BiLaS$_3$ (P2$_1$/m) by HSE06+SOC => Seebeck coefficient α at 900 K without doping -292 μV/K
BiSb$_3$S$_6$ (P2$_1$/m) by HSE06+SOC => Seebeck coefficient α (undoped, direction of maximum σ, T = 600 K) -732 μV/K, Seebeck coefficient α (undoped, direction of maximum σ, T = 900 K) -462 μV/K, undoped Seebeck coefficient along the second-best conducting direction at 600 K -555 μV/K, undoped Seebeck coefficient along the second-best conducting direction at 900 K -310 μV/K, intrinsic S at T = 600 K along the principal axis with the smallest σ -338 μV/K, intrinsic S at T = 900 K along the principal axis with the smallest σ -136 μV/K
Ba8As5F (I-4) by HSE06+SOC => Seebeck coefficient α at 900 K without doping -362 μV/K
Ga$_2$Cu$_2$Te$_3$Se (C2) by r2SCAN+SOC (remark: The undoped crystal's own electrons and holes change the coefficient by 10 μV/K or more up to 10¹⁹ per cm³ at 900 K, and the second set's often at heavier doping and lower temperature too. Those values hang on the gap, and on giving electrons and holes the same relaxation time. r2SCAN usually makes a gap too narrow. HSE06 gives these bands a gap of 1.19 eV) => Seebeck coefficient α (undoped, direction of maximum σ, T = 300 K) -753 μV/K, Seebeck coefficient α (undoped, direction of maximum σ, T = 600 K) -376 μV/K, Seebeck coefficient α (undoped, direction of maximum σ, T = 900 K) -252 μV/K, undoped Seebeck coefficient along the second-best conducting direction at room temperature -692 μV/K, undoped Seebeck coefficient along the second-best conducting direction at 600 K -336 μV/K, undoped Seebeck coefficient along the second-best conducting direction at 900 K -224 μV/K